Calculated properties

r2SCAN meta-GGA run on HfPt6Sn (space group P4/mmm) finished: 5p orbital population per Sn atom (occupied states) = 2.5, barycentre of the filled part of the Sn 5p band referenced to the Fermi energy = -5.37 eV
r2SCAN+rVV10 run on BiCu2Te2 (space group P63/mmc) finished: 5s orbital population per Te atom (occupied states) = 1.9, barycentre of the filled part of the Te 5s band referenced to the Fermi energy = -11.28 eV, 5p orbital population per Te atom (occupied states) = 4.4, barycentre of the filled part of the Te 5p band referenced to the Fermi energy = -2.88 eV
r2SCAN+rVV10 run on La7GeP5 (space group Cmcm) finished: 5d orbital population per La atom (occupied states) = 2.0, 4f orbital population per La atom (occupied states) = 0.1, barycentre of the filled part of the La 4f band referenced to the Fermi energy = -1.86 eV, 4s orbital population per Ge atom (occupied states) = 1.4, barycentre of the filled part of the Ge 4s band referenced to the Fermi energy = -7.51 eV, 4p orbital population per Ge atom (occupied states) = 3.1
r2SCAN meta-GGA run on Sc2Ir5Sb (space group Pbam) finished: 3d orbital population per Sc atom (occupied states) = 1.9, barycentre of the filled part of the Sc 3d band referenced to the Fermi energy = -2.94 eV, 5d orbital population per Ir atom (occupied states) = 8.0, barycentre of the filled part of the Ir 5d band referenced to the Fermi energy = -2.93 eV, 5s orbital population per Sb atom (occupied states) = 1.5, barycentre of the filled part of the Sb 5s band referenced to the Fermi energy = -11.07 eV
r2SCAN meta-GGA run on orthorhombic BaCu5In2 (space group Immm) finished: 5p orbital population per In atom (occupied states) = 2.6, barycentre of the filled part of the In 5p band referenced to the Fermi energy = -2.44 eV
r2SCAN meta-GGA run on monoclinic Ca2Pt2In3Sn (space group Cm) finished: 5s orbital population per Sn atom (occupied states) = 1.4, barycentre of the filled part of the Sn 5s band referenced to the Fermi energy = -7.68 eV, 5p orbital population per Sn atom (occupied states) = 3.0, barycentre of the filled part of the Sn 5p band referenced to the Fermi energy = -3.16 eV
r2SCAN meta-GGA run on cubic Fr2RbGaF6 (space group Fm-3m) finished: 2p orbital population per F atom (occupied states) = 5.7, mean energy of the filled fluorine 2p states measured from the valence band edge = -0.81 eV
r2SCAN meta-GGA run on CeHf3N4 (space group R-3m) finished: 2p orbital population per N atom (occupied states) = 4.1, barycentre of the filled part of the N 2p band referenced to the Fermi energy = -5.14 eV
r2SCAN+rVV10 run on tetragonal Ba2Sc2Sb2P (space group I4/mmm) finished: 5p orbital population per Sb atom (occupied states) = 4.5, barycentre of the filled part of the Sb 5p band referenced to the Fermi energy = -2.69 eV, 3p orbital population per P atom (occupied states) = 4.3, barycentre of the filled part of the P 3p band referenced to the Fermi energy = -3.61 eV
r2SCAN meta-GGA run on monoclinic TiNbAu (space group P2_1/m) finished: 3d orbital population per Ti atom (occupied states) = 2.9, barycentre of the filled part of the Ti 3d band referenced to the Fermi energy = -1.46 eV, 4d orbital population per Nb atom (occupied states) = 4.4, barycentre of the filled part of the Nb 4d band referenced to the Fermi energy = -1.80 eV, 5d orbital population per Au atom (occupied states) = 9.6, barycentre of the filled part of the Au 5d band referenced to the Fermi energy = -5.27 eV
r2SCAN+rVV10 run on trigonal Ba3Cu2Cd2Sb4 (space group P-3m1) finished: 5p orbital population per Ba atom (occupied states) = 6.0, mean energy of the filled barium 5p states measured from the valence band edge = -13.96 eV, 3d orbital population per Cu atom (occupied states) = 9.9, mean energy of the filled copper 3d states measured from the valence band edge = -2.84 eV, 4d orbital population per Cd atom (occupied states) = 10, mean energy of the filled cadmium 4d states measured from the valence band edge = -9.35 eV
r2SCAN meta-GGA run on tetragonal LaRu2SiAs (space group I4mm) finished: 3p orbital population per Si atom (occupied states) = 2.6, barycentre of the filled part of the Si 3p band referenced to the Fermi energy = -3.67 eV, 4s orbital population per As atom (occupied states) = 1.5, barycentre of the filled part of the As 4s band referenced to the Fermi energy = -12.16 eV, 4p orbital population per As atom (occupied states) = 3.4, barycentre of the filled part of the As 4p band referenced to the Fermi energy = -4.47 eV
r2SCAN meta-GGA run on trigonal LaMgNi2Ge2 (space group P-3m1) finished: 4s orbital population per Ge atom (occupied states) = 1.5, barycentre of the filled part of the Ge 4s band referenced to the Fermi energy = -8.94 eV, 4p orbital population per Ge atom (occupied states) = 3.3, barycentre of the filled part of the Ge 4p band referenced to the Fermi energy = -3.08 eV
r2SCAN meta-GGA run on hexagonal MgAg2Ga (space group P6_3/mmc) finished: 4d orbital population per Ag atom (occupied states) = 9.8, barycentre of the filled part of the Ag 4d band referenced to the Fermi energy = -5.43 eV, 4s orbital population per Ga atom (occupied states) = 1.5, barycentre of the filled part of the Ga 4s band referenced to the Fermi energy = -6.37 eV, 4p orbital population per Ga atom (occupied states) = 2.8, barycentre of the filled part of the Ga 4p band referenced to the Fermi energy = -2.97 eV
r2SCAN+rVV10 run on Rb2Pb2USe6 (space group C2/m) finished: 4p orbital population per Rb atom (occupied states) = 6.0, mean energy of the filled rubidium 4p states measured from the valence band edge = -10.62 eV, 6s orbital population per Pb atom (occupied states) = 1.9, mean energy of the filled lead 6s states measured from the valence band edge = -6.63 eV, 6p orbital population per Pb atom (occupied states) = 1.6, 6d orbital population per U atom (occupied states) = 2.9
r2SCAN+U run on triclinic ZnNi7Fe16O32 (space group P1) finished: 3d orbital population per Zn atom (occupied states) = 9.9, mean energy of the filled zinc 3d states measured from the valence band edge = -4.68 eV, 3d orbital population per Ni atom (occupied states) = 8.2, mean energy of the filled nickel 3d states measured from the valence band edge = -2.70 eV, 3d orbital population per Fe atom (occupied states) = 5.7, mean energy of the filled iron 3d states measured from the valence band edge = -5.94 eV
r2SCAN meta-GGA run on BiScO3 (space group P21/c) finished: 2p orbital population per O atom (occupied states) = 5.0, mean energy of the filled oxygen 2p states measured from the valence band edge = -2.11 eV
r2SCAN meta-GGA run on trigonal CuAuNb2S4 (space group P-3m1) finished: 3d orbital population per Cu atom (occupied states) = 9.7, mean energy of the filled copper 3d states measured from the valence band edge = -2.72 eV, 5d orbital population per Au atom (occupied states) = 9.6, mean energy of the filled gold 5d states measured from the valence band edge = -4.04 eV, 4d orbital population per Nb atom (occupied states) = 4.2, mean energy of the filled niobium 4d states measured from the valence band edge = -3.20 eV
r2SCAN meta-GGA run on RhPt5In2 (space group Pbam) finished: 5p orbital population per In atom (occupied states) = 2.0, barycentre of the filled part of the In 5p band referenced to the Fermi energy = -4.57 eV
r2SCAN+rVV10 run on orthorhombic Ag8GeTe6 (space group Pmn2_1) finished: 4d orbital population per Ag atom (occupied states) = 9.9, mean energy of the filled silver 4d states measured from the valence band edge = -4.10 eV, 4s orbital population per Ge atom (occupied states) = 1.4, mean energy of the filled germanium 4s states measured from the valence band edge = -9.79 eV, 4p orbital population per Ge atom (occupied states) = 2.5, 5s orbital population per Te atom (occupied states) = 1.8
r2SCAN+rVV10 run on orthorhombic K4AuBr3 (space group Cmmm) finished: 3p orbital population per K atom (occupied states) = 6.0, mean energy of the filled potassium 3p states measured from the valence band edge = -12.46 eV, 5d orbital population per Au atom (occupied states) = 9.9, mean energy of the filled gold 5d states measured from the valence band edge = -1.09 eV, 4p orbital population per Br atom (occupied states) = 5.8, mean energy of the filled bromine 4p states measured from the valence band edge = -1.56 eV
r2SCAN meta-GGA run on monoclinic KGdBeF6 (space group P2_1/m) finished: 2p orbital population per F atom (occupied states) = 5.6, mean energy of the filled fluorine 2p states measured from the valence band edge = -1.59 eV
r2SCAN meta-GGA run on orthorhombic La5RhIr2 (space group Cmcm) finished: 5d orbital population per La atom (occupied states) = 2.0, barycentre of the filled part of the La 5d band referenced to the Fermi energy = -2.20 eV, 4f orbital population per La atom (occupied states) = 0.2, barycentre of the filled part of the La 4f band referenced to the Fermi energy = -2.32 eV, 4d orbital population per Rh atom (occupied states) = 8.4, barycentre of the filled part of the Rh 4d band referenced to the Fermi energy = -2.64 eV
r2SCAN meta-GGA run on monoclinic MgGa4Al (space group C2/m) finished: 4s orbital population per Ga atom (occupied states) = 1.2, barycentre of the filled part of the Ga 4s band referenced to the Fermi energy = -5.87 eV, 4p orbital population per Ga atom (occupied states) = 2.2, barycentre of the filled part of the Ga 4p band referenced to the Fermi energy = -3.73 eV, 3p orbital population per Al atom (occupied states) = 1.9, barycentre of the filled part of the Al 3p band referenced to the Fermi energy = -4.68 eV
r2SCAN meta-GGA run on orthorhombic La3Pd2Cu3 (space group Cmcm) finished: 5d orbital population per La atom (occupied states) = 2.2, barycentre of the filled part of the La 5d band referenced to the Fermi energy = -2.22 eV, 4f orbital population per La atom (occupied states) = 0.2, barycentre of the filled part of the La 4f band referenced to the Fermi energy = -2.17 eV, 4d orbital population per Pd atom (occupied states) = 9.3, barycentre of the filled part of the Pd 4d band referenced to the Fermi energy = -3.39 eV
r2SCAN meta-GGA run on Ra3RhO6 (space group C2/m) finished: 4d orbital population per Rh atom (occupied states) = 6.4, mean energy of the filled rhodium 4d states measured from the valence band edge = -4.64 eV, 2p orbital population per O atom (occupied states) = 5.1, mean energy of the filled oxygen 2p states measured from the valence band edge = -1.84 eV
r2SCAN+rVV10 run on orthorhombic Rb2CuCrS4 (space group Fddd) finished: 3p orbital population per S atom (occupied states) = 4.8, barycentre of the filled part of the S 3p band referenced to the Fermi energy = -2.99 eV
r2SCAN meta-GGA run on tetragonal V5Cr4Rh (space group P4/mmm) finished: 3d orbital population per V atom (occupied states) = 3.9, barycentre of the filled part of the V 3d band referenced to the Fermi energy = -1.81 eV, 3d orbital population per Cr atom (occupied states) = 5.2, barycentre of the filled part of the Cr 3d band referenced to the Fermi energy = -1.73 eV, 4d orbital population per Rh atom (occupied states) = 8.3, barycentre of the filled part of the Rh 4d band referenced to the Fermi energy = -3.70 eV
r2SCAN+rVV10 run on orthorhombic Sn2SeS3 (space group Pmn2_1) finished: 5s orbital population per Sn atom (occupied states) = 1.2, mean energy of the filled tin 5s states measured from the valence band edge = -7.63 eV, 5p orbital population per Sn atom (occupied states) = 2.0, 4p orbital population per Se atom (occupied states) = 4.4, mean energy of the filled selenium 4p states measured from the valence band edge = -1.84 eV, 3p orbital population per S atom (occupied states) = 4.5
r2SCAN meta-GGA run on orthorhombic SrAuIn (space group Pnma) finished: 5d orbital population per Au atom (occupied states) = 9.7, barycentre of the filled part of the Au 5d band referenced to the Fermi energy = -4.78 eV, 5s orbital population per In atom (occupied states) = 1.5, barycentre of the filled part of the In 5s band referenced to the Fermi energy = -5.45 eV, 5p orbital population per In atom (occupied states) = 2.7, barycentre of the filled part of the In 5p band referenced to the Fermi energy = -2.30 eV
r2SCAN+rVV10 run on orthorhombic AgCuSn2Se4 (space group Fmm2) finished: 5p orbital population per Sn atom (occupied states) = 2.0, 4p orbital population per Se atom (occupied states) = 4.6, barycentre of the filled part of the Se 4p band referenced to the Fermi energy = -3.52 eV
r2SCAN+rVV10 run on orthorhombic Ba3SnO (space group Imma) finished: 5p orbital population per Ba atom (occupied states) = 5.9, barycentre of the filled part of the Ba 5p band referenced to the Fermi energy = -14.14 eV, 5s orbital population per Sn atom (occupied states) = 1.7, barycentre of the filled part of the Sn 5s band referenced to the Fermi energy = -6.45 eV, 5p orbital population per Sn atom (occupied states) = 4.3, barycentre of the filled part of the Sn 5p band referenced to the Fermi energy = -1.12 eV